Formula  Space group  System  Theory  Remark  Result
reaction 2 Ni(CH2CHCH2)Cp(g) + SiH4(g) → Ni2Si(s) + 2 CpH(g) + 2 CH3CHCH2(g)  -  -  optB88-vdW//rev-vdW-DF2  this method missed its lab check, putting depositions too far uphill  ΔE_elec of reaction -3.64 eV; free energy of reaction, ΔGr, at 200 °C and a partial pressure of 1 bar for each gas -4.25 eV; free energy of reaction, ΔGr, at 300 °C and a partial pressure of 1 bar for each gas -4.43 eV; free energy of reaction, ΔGr, at 400 °C and a partial pressure of 1 bar for each gas -4.60 eV
bare W(110)  -  O atom (bonded to Ru) of intact adsorbed RuO4, coverage 0.88 per nm²  r2SCAN on r2SCAN+rVV10 geometries  partly dissociated, with a bond stretched by over 18%; at best metastable, as a reacted form is lower  Bader atomic charge q(O) in the electronic ground state -0.61 e
the reaction cyclo[C(C(C)(CH3))CCC(CH2)CHCH]* + O* → cyclo[C(C(C)(CH3))CCC(CH)CHCH]* + OH* on Ru(0001)  -  -  optB88-vdW//rev-vdW-DF2  the same calculation in rev-vdW-DF2 missed its lab check  activation energy relative to the separately adsorbed reactants 1.64 eV
amorphous In-Ga oxide (In:Ga = 3:1)  -  H atom (of a hydroxyl; nearest O at 0.992 and 1.70 Å; its O has Ga at 1.86 Å (which has 4 O), In at 2.19 Å (6 O)) at an O vacancy holding two H (charge +2; as one H on metal and a hydroxyl; the missing O was bonded to 1 In and 2 Ga; nearest metals Ga at 1.7 Å, Ga at 2.2 Å, In at 2.4 Å, In at 3.2 Å and Ga at 3.4 Å)  HSE06 on r2SCAN geometries  such values missed their lab check, which had only other elements; a learned potential made the glass; includes a lasting rearrangement of the glass  ²H quadrupolar coupling constant (C_Q) 0.216 MHz; EFG tensor asymmetry 0.05
gas-phase EI fragmentation pathway WOF + e⁻ → WF + O⁺ + 2e⁻  -  -  r2SCAN-D4//ωB97X-D3(BJ)  not checked against measurements  thermochemical reaction threshold ΔE(0 K) 21.52 eV
one Cr atom on free-standing monolayer h-BN with a four-atom hole (one B and its three neighbours)  -  -  rev-vdW-DF2 on r2SCAN+rVV10 geometries  the same calculation in r2SCAN+rVV10 missed its lab check  binding energy at the most stable site, relative to the free atom (positive = bound) 1.61 eV; most favourable site energy, adatom on the perfect sheet taken as zero -1.37 eV
zincblende BP  No. 216  phosphorus-site oxygen, defect charge -1, O in a relaxed off-site position, scattering by free carriers excluded, 1e20 defects per cm³  HSE06 (partly with r2SCAN force constants) + T-matrix and Boltzmann transport  the same calculation in r2SCAN missed its lab check on dopants that give free carriers; from a small supercell, whose images affect the defect strongly  reduction in lattice thermal conductivity at 300 K 71 %; 300 K thermal resistivity rise due to defects 4.5 m K/kW
L10 TiAl(111) with one adsorbed Cl atom per cell  -  A = 111 Å² per surface cell  r2SCAN  not checked against measurements  share of surface-reflected electrons that conserve k∥ 0.72; probability of electron reflection into another band 0.04